Task: estimate the PBEsol result for the band of the bend of CH bonded to two C and Pt (mixed with the bend of CH bonded to two C and Ir; C-C stretch of CH bonded to two C and Pt; the 2nd highest in wavenumber of 4 such; one mode per cell) at the reacting site after the step Pt(MeCp)Me3 → Pt(MeCp)Me2* + Me* on pristine Ir(111) slab (1.0 nm² surface cell) (remark: not checked against measurements; other bonds also changed, which the equation doesn't show; the product may have lower forms).
Answer: IR intensity per cell from the dynamic dipole normal to the surface 0.0 km/mol

Q: What does harmonic transition-state theory on rev-vdW-DF2 give for the reaction Si2H6* → 2 SiH3* on Si-terminated NiSi2(111) precovered with 15.6 Si per nm² (1.15 nm² cell) (remark: this method missed its lab check on clean surfaces' barriers)?
A: The log10(kf/s⁻¹) at 200 °C is 0.1, the log10(kf/s⁻¹) at 300 °C is 2.1, the log10(kf/s⁻¹) at 400 °C is 3.5 and the log10 of the reactive sticking coefficient at 300 °C is -10.4.

Q: What does r2SCAN give for B on Ge's site next to a vacancy of Si in zinc-blende SiGe (space group F-43m) (an ordered alloy, charge -1, C3v symmetry, local vibrational mode: the 2nd highest of 3, in a phonon gap) (remark: its lab check passed, but had no case like this; the ground state's spin is unsure; a nearby empty level may soften the modes too much; another spin is lower in r2SCAN)?
A: The Δω_harm (¹¹B→¹⁰B at defect B) is 5.0 cm-1.

Q: What does harmonic transition-state theory on RPBE//rev-vdW-DF2 give for *CH3C(O)CHCHCHCH + *O → *CH2C(O)CHCHCHCH + *OH on Pt(111) (remark: the barrier may be too low, as DFT didn't follow the whole path)?
A: The common logarithm of the rate constant of the forward reaction in s⁻¹ per site, at 200 °C and unit coverages is -1.9, the common logarithm of the rate constant of the forward reaction in s⁻¹ per site, at 300 °C and unit coverages is 0.4, the common logarithm of the rate constant of the forward reaction in s⁻¹ per site, at 400 °C and unit coverages is 2.1 and the log10 of the reverse rate constant in s⁻¹ at 300 °C, per site at unit coverages is 1.8.

Q: What does ωB97X-D3(BJ) give for the gas-phase abstraction SiH3N(CH3)2 + Br → SiH2N(CH3)2 + HBr?
A: The length of the reacting Si–H bond in the first reactant is 1.49 angstrom, the MBO of the reacting Si–H bond in reactant 1 is 0.95 and the Hirshfeld charge of Si in the first reactant is 0.34 e.

Task: estimate the r2SCAN result for a Ga atom (bonded to 4 O; 3.51 Å from the defect) at an O vacancy (charge 0; the missing O was bonded to 2 In and 2 Zn; nearest metals Zn at 1.6 Å, Zn at 1.7 Å, In at 2.0 Å, In at 2.3 Å and Ga at 3.3 Å) in amorphous In-Ga-Zn oxide (In:Ga:Zn = 5:1:3) (remark: such values missed their lab check; a learned potential made the glass; the structure isn't a minimum in HSE06).
Answer: ⁷¹Ga quadrupolar coupling constant C_Q -8.6 MHz and quadrupole asymmetry parameter η 0.27

Q: What does harmonic transition-state theory on rev-vdW-DF2 give for ZrF4* + H* → ZrF3* + HF* on the Si-terminated (021) surface of ZrSi2, indexed with axes c < a < b (remark: this method missed its lab check on barriers; the path's real top is probably higher; only an estimate, as no saddle converged)?
A: The common logarithm of the rate constant of the forward reaction in s⁻¹ per site, at 200 °C and unit coverages is -6.9, the common logarithm of the rate constant of the forward reaction in s⁻¹ per site, at 300 °C and unit coverages is -3.0, the common logarithm of the rate constant of the forward reaction in s⁻¹ per site, at 400 °C and unit coverages is -0.4 and the log10 of the reverse rate constant in s⁻¹ at 300 °C, per site at unit coverages is 8.7.

Task: estimate the r2SCAN with a full core hole result for an O atom (neighbours Ga at 1.82 Å (which has 3 O), Ga at 1.89 Å (4 O), Zn at 1.93 Å (3 O); 2.92 Å from the defect) at an O vacancy (charge +2; the missing O was bonded to 2 Ga and 2 Zn; nearest metals Ga at 2.5 Å, Zn at 2.6 Å, Zn at 3.0 Å, Ga at 3.1 Å and Zn at 3.1 Å) in amorphous oxide of Ga and Zn in the atomic ratio 1:1 (remark: such values missed their lab check; a learned potential made the glass).
Answer: shift in the O K-edge absorption threshold with respect to the same atom without the defect -0.15 eV and O K-edge XANES centroid shift (same atom, with defect minus without) -0.01 eV

Q: What does HSE06 give for an Al vacancy near the interface of SiO2 on the polar faces of Al0.25Ga0.75N (3.9 Å into the Al0.25Ga0.75N from interface 2, the N face, (000-1), of Al0.25Ga0.75N against SiO2, at a site bonded to 4 N, Fermi level at the VBM of Al0.25Ga0.75N, against fcc Al) (remark: one site in one model; a broken-symmetry spin state; a hybrid's energy for a metal is a doubtful reference; not checked against measurements)?
A: The formation energy, charge state +1 is 8.80 eV.

Task: estimate the HSE06 result for a Ga vacancy near the interface of pseudomorphic Al0.5Ga0.5N on GaN(0001) (4.1 Å into the Al0.5Ga0.5N from interface 1, the Ga face, (0001), of GaN against Al0.5Ga0.5N, at a site bonded to 4 N) (remark: one site in one model; this method missed its lab check).
Answer: -1/-2 trap level above the Al0.5Ga0.5N valence band edge 2.05 eV, depth of the (-1/-2) level below the Al0.5Ga0.5N conduction band minimum 2.09 eV, -2/-3 trap level above the GaN valence band edge 2.13 eV, depth of the (-2/-3) level below the GaN conduction band minimum 1.08 eV, -2/-3 trap level above the Al0.5Ga0.5N valence band edge 2.40 eV and depth of the (-2/-3) level below the Al0.5Ga0.5N conduction band minimum 1.74 eV

Q: What does HSE06 give for Au on Ga's site in wurtzite GaN (space group P63mc) (charge 0, spin 1, about Cs symmetry, nucleus: Ga with 4 N at 1.93 to 1.95 Å, 3.32 Å from the atom with the most spin, mean of 2 alike) (remark: the ground state is unsure; the isotropic part lacks core polarization)?
A: The ⁶⁹Ga isotropic hyperfine coupling is -29.6 MHz and the anisotropic part (A∥ − a_iso)/2 of the ⁶⁹Ga hyperfine interaction is -0.53 MHz.

Task: estimate the LAK on r2SCAN geometries result for an O atom (of a hydroxyl; neighbours In at 2.15 Å (which has 6 O), In at 2.16 Å (6 O); H at 0.969 Å; 0.97 Å from the defect) at interstitial H (charge +1; as a hydroxyl; nearest metals In at 2.5 Å, In at 2.6 Å, In at 2.8 Å, Ga at 2.9 Å and In at 3.0 Å) in amorphous oxide of In and Ga in the atomic ratio 2:1 (remark: such values missed their lab check; a learned potential made the glass; includes a lasting rearrangement of the glass).
Answer: C_Q (e²qQ/h) of ¹⁷O -7.12 MHz and quadrupole asymmetry parameter η 0.43

Task: estimate the transition-state theory with Eckart tunneling on ωB97M-V//ωB97X-D3(BJ) result for the gas-phase oxidative addition WCp2 + Cl2 → WCp2Cl2 (remark: this method missed its lab check on rates; needs a change of spin, so may be far slower; overstated, as the saddle lies below the reactants; may be far slower at low pressure; strong spin-orbit coupling is left out).
Answer: log10 of the reactive fraction of collisions (spin-triplet route, 100 °C, infinite-pressure limit) -1.7, log10 of the reactive fraction of collisions (spin-triplet route, 200 °C, infinite-pressure limit) -2.0, log10 of the reactive fraction of collisions (spin-triplet route, 300 °C, infinite-pressure limit) -2.2 and log10 of the reactive fraction of collisions (spin-triplet route, 400 °C, infinite-pressure limit) -2.4

Task: estimate the DD-PBE0 on HSE06 geometries result for a defect pair of a N-on-O substitution and a Sc-on-Hf substitution (N_O–Sc_Hf) in HfO2 (space group Pca2_1, #29) (net charge +3, electron spin 1/2, host O site with 3 bonds to Hf averaging 2.10 Å, symmetry close to C1) (remark: the electron may be partly the host's own).
Answer: net unpaired spin on all hafnium atoms combined 0.02 electrons, net unpaired spin on all nitrogen atoms combined 0.56 electrons, net unpaired spin on all oxygen atoms combined 0.41 electrons and net unpaired spin on all scandium atoms combined 0.01 electrons

Q: What does DD-PBE0 on HSE06 geometries give for a Cr-on-Zr substitution (Cr_Zr) in monoclinic ZrO2 (space group P2_1/c, #14) (charge -2, spin 2, about C1 symmetry, nucleus: O with 1 Cr at 2.00 Å and 2 Zr at 2.00 to 2.10 Å, 2.0 Å from the atom with the most spin)?
A: The ¹⁷O hyperfine coupling (Axx + Ayy + Azz)/3 is 2.91 MHz, the anisotropic ¹⁷O hyperfine coupling constant b (A∥ = a + 2b) is 0.27 MHz, the ¹⁷O quadrupole coupling constant is -0.64 MHz and the spin-up minus spin-down electron count in the atom's Voronoi cell is 0.028 electrons.

Task: estimate the r2SCAN+rVV10 result for the 8-formula-unit BaTiO3 perovskite supercell with 2 Pb substituted for Ba (stress-free SQS, one configuration, sp. gr. Cm, pseudocubic c ≥ b ≥ a) (remark: not checked against measurements; the cell is polar, so this may be a frozen ferroelectric's response; includes local shifts around the defects).
Answer: formal-charge ionic polarization 28.9 μC/cm2